First-principles data

[HSE06] cubic Sc2O3, interstitial He diffusion, path: the lowest for long-range travel, charge 0 (remark: not checked against measurements): lowest principal value of the migration dipole tensor, P_saddle − ⟨P_ground⟩ with the ground state averaged over its orientations (positive when it dilates the lattice) = -0.4 eV, intermediate principal value of the saddle-point elastic dipole tensor relative to the orientation-averaged ground state (positive = expansive) = 2.2 eV, largest principal value of the saddle-point elastic dipole tensor relative to the orientationally averaged ground-state dipole tensor (positive for lattice expansion) = 6.1 eV
[HSE06] wurtzite BeO (P63mc), migration of the Zn(Be)–V(Be) pair, path: the lowest for long-range travel within one plane, charge -2 (remark: a rival form or path lies close; not checked against measurements): lowest principal value of the migration dipole tensor, P_saddle − ⟨P_ground⟩ with the ground state averaged over its orientations (positive when it dilates the lattice) = -5.3 eV, intermediate principal value of the saddle-point elastic dipole tensor relative to the orientation-averaged ground state (positive = expansive) = -1.2 eV, largest principal value of the saddle-point elastic dipole tensor relative to the orientationally averaged ground-state dipole tensor (positive for lattice expansion) = 5.8 eV
[DD-r2SCAN] θ-Al2O3 (C2/m), migration of the N(O)–V(O) pair, path: the lowest for long-range travel along one line, charge -1 (remark: a rival form or path lies close; not checked against measurements): lowest principal value of the migration dipole tensor, P_saddle − ⟨P_ground⟩ with the ground state averaged over its orientations (positive when it dilates the lattice) = -3.2 eV, intermediate principal value of the saddle-point elastic dipole tensor relative to the orientation-averaged ground state (positive = expansive) = 0.8 eV, largest principal value of the saddle-point elastic dipole tensor relative to the orientationally averaged ground-state dipole tensor (positive for lattice expansion) = 12.1 eV
[r²SCAN] calcium fluoride CaF2 (Fm-3m), interstitial Cr diffusion, path: the lowest for long-range travel, charge +3 (remark: the supercell may bias an open shell's anisotropy; not checked against measurements): lowest principal value of the migration dipole tensor, P_saddle − ⟨P_ground⟩ with the ground state averaged over its orientations (positive when it dilates the lattice) = -2.4 eV, intermediate principal value of the saddle-point elastic dipole tensor relative to the orientation-averaged ground state (positive = expansive) = 2.2 eV, largest principal value of the saddle-point elastic dipole tensor relative to the orientationally averaged ground-state dipole tensor (positive for lattice expansion) = 10.4 eV
[HSE06] sinoite (Si2N2O), interstitial Pd diffusion, path: the lowest for long-range travel along one line, charge +1 (remark: a rival form or path lies close; the supercell may bias an open shell's anisotropy; not checked against measurements): lowest principal value of the migration dipole tensor, P_saddle − ⟨P_ground⟩ with the ground state averaged over its orientations (positive when it dilates the lattice) = 1.7 eV, intermediate principal value of the saddle-point elastic dipole tensor relative to the orientation-averaged ground state (positive = expansive) = 2.6 eV, largest principal value of the saddle-point elastic dipole tensor relative to the orientationally averaged ground-state dipole tensor (positive for lattice expansion) = 7.6 eV
[r²SCAN] zinc blende GaP, interstitial Mo diffusion, path: the lowest for long-range travel, charge 0 (remark: a change of spin could lower the barrier; not checked against measurements): lowest principal value of the migration dipole tensor, P_saddle − ⟨P_ground⟩ with the ground state averaged over its orientations (positive when it dilates the lattice) = 3.6 eV, intermediate principal value of the saddle-point elastic dipole tensor relative to the orientation-averaged ground state (positive = expansive) = 11.7 eV, largest principal value of the saddle-point elastic dipole tensor relative to the orientationally averaged ground-state dipole tensor (positive for lattice expansion) = 12.8 eV
[r²SCAN] zinc blende BAs, interstitial Ni diffusion, path: the lowest for long-range travel, charge 0 (remark: not checked against measurements): lowest principal value of the migration dipole tensor, P_saddle − ⟨P_ground⟩ with the ground state averaged over its orientations (positive when it dilates the lattice) = 0.1 eV, intermediate principal value of the saddle-point elastic dipole tensor relative to the orientation-averaged ground state (positive = expansive) = 1.0 eV, largest principal value of the saddle-point elastic dipole tensor relative to the orientationally averaged ground-state dipole tensor (positive for lattice expansion) = 1.9 eV
[HSE06] rhombohedral AlLaO3 (R-3c), interstitial As diffusion, path: the lowest for long-range travel, charge -1 (remark: rough, as the host's stress is far from linear; depends on the cell's size; a rival form or path lies close; not checked against measurements): lowest principal value of the migration dipole tensor, P_saddle − ⟨P_ground⟩ with the ground state averaged over its orientations (positive when it dilates the lattice) = 0.5 eV, intermediate principal value of the saddle-point elastic dipole tensor relative to the orientation-averaged ground state (positive = expansive) = 14.3 eV, largest principal value of the saddle-point elastic dipole tensor relative to the orientationally averaged ground-state dipole tensor (positive for lattice expansion) = 15.1 eV
[PBEsol] bixbyite Y2O3, interstitial Fe diffusion, path: the lowest for long-range travel, charge +3 (remark: the supercell may bias an open shell's anisotropy; not checked against measurements): lowest principal value of the migration dipole tensor, P_saddle − ⟨P_ground⟩ with the ground state averaged over its orientations (positive when it dilates the lattice) = -9.3 eV, intermediate principal value of the saddle-point elastic dipole tensor relative to the orientation-averaged ground state (positive = expansive) = -0.1 eV, largest principal value of the saddle-point elastic dipole tensor relative to the orientationally averaged ground-state dipole tensor (positive for lattice expansion) = 2.8 eV
[r²SCAN] tetragonal GeO2, interstitial He diffusion, path: the lowest for long-range travel along one line, charge 0 (remark: not checked against measurements): lowest principal value of the migration dipole tensor, P_saddle − ⟨P_ground⟩ with the ground state averaged over its orientations (positive when it dilates the lattice) = -0.2 eV, intermediate principal value of the saddle-point elastic dipole tensor relative to the orientation-averaged ground state (positive = expansive) = 0.9 eV, largest principal value of the saddle-point elastic dipole tensor relative to the orientationally averaged ground-state dipole tensor (positive for lattice expansion) = 0.9 eV
[HSE06] BN (F-43m), interstitial Ag diffusion, path: the lowest for long-range travel, charge +1 (remark: not checked against measurements): lowest principal value of the migration dipole tensor, P_saddle − ⟨P_ground⟩ with the ground state averaged over its orientations (positive when it dilates the lattice) = -25.8 eV, intermediate principal value of the saddle-point elastic dipole tensor relative to the orientation-averaged ground state (positive = expansive) = 5.8 eV, largest principal value of the saddle-point elastic dipole tensor relative to the orientationally averaged ground-state dipole tensor (positive for lattice expansion) = 37.1 eV